First-principles data

crystal & space group & system & method & remark & result \\
\hline
low-density a-InGaZnO₄ model with ρ = 5.24 g·cm⁻³ & - & In atom (neighbours O at 2.06, 2.08, 2.16, 2.16 and 2.23 Å; nearest metal In at 3.21 Å; 4.41 Å from the defect) at an O vacancy (charge +1; the missing O was bonded to 1 In and 2 Zn; nearest metals Zn at 2.0 Å, In at 2.2 Å, Zn at 2.9 Å, Ga at 3.1 Å and Ga at 3.3 Å) & DFT-r2SCAN & a learned potential made the glass; it may ionize in a larger cell; this form is never the stable one in HSE06 & l = 0 component of the spin population in the atom's PAW augmentation sphere 0.008 electrons; np↑ − np↓ within the atomic PAW sphere 0.000 electrons; d-orbital spin population in the atom's PAW sphere 0.000 electrons \\
(Al,Ti):HfO₂, tetragonal P42/nmc, 12.5% Al plus 6.25% Ti cation-site substitution with compensating vacancies on 3.12% of O sites & - & no applied stress, one SQS realization with cell contents Hf₂₆Al₄Ti₂O₆₂ & DFT-PBEsol & the same calculation in r2SCAN+rVV10 missed its lab check; the tetragonal cell is distorted, and is tetragonal only on average & mean strain-clamped static permittivity, electronic plus ionic 28.2; minimum principal value of the static relative permittivity tensor at fixed strain 20.0; intermediate principal value of the clamped static dielectric tensor 30.5; highest principal static relative permittivity at constant strain 34.2 \\
dehydrated amorphous SiO₂ with strained, exposed Si sites and 1.4 free OH/nm² & - & Hf atom (bonded to 4 N, and to O of the surface) of intact adsorbed Hf(NEtMe)4, θ = 0.69 nm⁻² & r2SCAN on r2SCAN+rVV10 geometries & one small patch, and a learned potential made the glass; the surface is metastable, as it has a lower form; at best metastable, as a reacted form is lower & net Bader charge of the hafnium atom in the ground state 2.40 e; net Bader charge of the core-ionized hafnium atom, core-hole charge included 2.39 e; Bader electrons gained by the adsorbate upon core-hole creation (overestimates the charge transfer) 0.16 \\
the reaction Ni(iPr-dad)2* → Ni(CH3CH(CH3)NCHCHNC(CH3)CH3)(iPr-dad)* + H* on Al/Ni-terminated NiAl(110) & - & iPr-dad: 1,4-diisopropyl-1,4-diazabutadiene & optB88-vdW//rev-vdW-DF2 & the same calculation in rev-vdW-DF2 missed its lab check & activation energy (Ea) relative to the adsorbed reactant state 0.65 eV; transition-state energy relative to the gas-phase reactant -0.74 eV \\
amorphous Si3N4 with 4.3 NH2 and 4.3 NH per nm² & - & reaction [C5H9O2]* + MoO2Cl2 → Cl* + [C5H9O2]MoO2Cl at a full inhibitor layer of pivalic acid (bound by tBuCOOH + NH2* → C5H9O2* + NH3; 3.4 per nm²), 1.16 nm² cell, gas at 10 Pa & transition-state theory on rev-vdW-DF2//r2SCAN+rVV10 & not checked against measurements; a higher saddle may lie on the way; an unconfirmed saddle; its edge-sharing tetrahedra may be unusually reactive; one patch of a glass that a learned potential made; the by-product is still bonded; the slab has a lower form; with estimated vibrations & log10(k_−1/s⁻¹) for the reverse step at 400 °C 6.6 \\
[Sc(H₂PO₄)(H₂O)₅]²⁺(aq) & - & octahedral, singlet, ligand bound by 1 phosphoryl O, protonated at phosphoryl O ×2; ligand, in any protonation state: phosphate & B3LYP-D4/C-PCM with 12 explicit outer waters & - & mean length of the Sc–O bonds to the ligand's phosphoryl donors 2.009 Å; mean Sc–O(aqua) distance 2.147 Å; number of H-bonds donated by the solute to the outer waters 11; no. of H-bonds accepted from outer H₂O 4 \\
zinc-blende SiGe & F-43m & interstitial Ga, an ordered alloy, in the lowest form on its migration path & DFT-r2SCAN & not checked against measurements & defect relaxation volume in charge state +1 at EF = E_VBM 17.8 Å³; ΔV_rel (q = +1, EF = EC) 15.0 Å³ \\
decomposition of surface-bound Ir(CH₃C(O)CC(CH₃)O) to adsorbed Ir and adsorbed CH₃C(O)CC(CH₃)O on iridium (111) & - & - & r2SCAN+rVV10//rev-vdW-DF2 & the same calculation in rev-vdW-DF2 missed its lab check & activation energy (Ea) relative to the adsorbed reactant state 0.97 eV \\
interstitial Cl in amorphous In-Ga-Zn oxide (In:Ga:Zn = 3:2:1) & - & at a site where it rests at charge -1 as a chloride ion, with Cl bonded to Zn at 2.29 Å, Ga at 2.57 Å, Fermi level at the conduction band minimum, against ½Cl2 & HSE06 (relaxed in HSE06) & a learned potential made the glass; not checked against measurements; one site in one model & formation energy in charge state -1 0.18 eV \\
gas-phase dissociative electron attachment e⁻ + dmp → (CH3)2NCH2CH2CH⁻ + H & - & parent molecule: 3-dimethylaminopropyl radical & B2GP-PLYP-D3(BJ)//ωB97X-D3(BJ) & not checked against measurements & thermochemical reaction threshold ΔE(0 K) 4.00 eV \\
non-crystalline In–Ga–Zn oxide with [In]:[Ga]:[Zn] = 2:1:3 & - & O atom (bonded to 4 In at 2.03 to 2.35 Å), quenched, defect-free, sample ID 2 & HSE06 on r2SCAN geometries & such values missed their lab check; a learned potential made the glass & electric quadrupole coupling constant C_Q of the O-17 nucleus -1.76 MHz \\
aqueous conversion of [AsCl3(H2O)] (seesaw, singlet) to [AsCl3(H2O)2] (square pyramidal, singlet) & - & balancing H2O in the liquid state & ωB97M-V/SMD//B3LYP-D4 with 12 explicit outer waters and a learned potential's vibrations & not checked against measurements; unsure by about 10 kJ/mol & change in standard Gibbs free energy at 25 °C 6.0 kJ/mol \\
diamond cubic Si & Fd-3m & Ag on Si's site, in its lowest form at each charge & DFT-HSE06 & the spin is unsure; a charge isn't stable at this strain & Fermi level above EV at which the stable charge state changes between -1 and -2, for a hydrostatic volume change of -1.5% 1.146 eV; charge transition level ε(-1/-2) relative to the VBM at -2% biaxial strain in the (001) plane, most favorable defect orientation 1.137 eV; charge transition level ε(-1/-2) relative to the VBM at +2% biaxial strain in the (001) plane, most favorable defect orientation 1.093 eV; thermodynamic transition level (-1/-2) relative to the valence band maximum, uniaxial stress along [110] giving +1% strain, energetically preferred orientation 1.128 eV \\
surface step CH₃OH* + Br* → CH₃O* + HBr* on the (111) face of molybdenum & - & - & rev-vdW-DF2 & not checked against measurements & reaction energy with each species adsorbed separately 1.38 eV \\
SiBrCl3 adsorbed on Si-terminated Mo5Si3(110) & - & - & detailed balance with unit sticking on r2SCAN+rVV10//rev-vdW-DF2 & the same calculation in rev-vdW-DF2 missed its lab check on binding energies & log₁₀ of the desorption rate coefficient in s⁻¹ at 200 °C 12.2; log₁₀ of the desorption rate coefficient in s⁻¹ at 300 °C 12.8; log₁₀ of the desorption rate coefficient in s⁻¹ at 400 °C 13.3 \\
anatase TiO₂ supercell of 8 formula units with 2 Ti replaced by Pb and 2 O vacancies & - & stress-free P1̄ cell, most stable atomic arrangement found, axes from the ideal anatase unit cell (a ≤ b) & DFT-PBEsol & the same calculation in r2SCAN+rVV10 missed its lab check; the anatase cell is probably only metastable & soft-mode frequency along the a axis 171 cm⁻¹; polar soft-mode frequency ωSM along b 81 cm⁻¹; soft-mode frequency along the c axis 98 cm⁻¹; a-axis soft-mode contribution normalized to the a-axis ionic dielectric constant 0.13; soft-mode fraction of the ionic dielectric tensor component ε_ion,bb 0.18; ratio of the soft-mode dielectric strength to the ionic permittivity along c 0.13 \\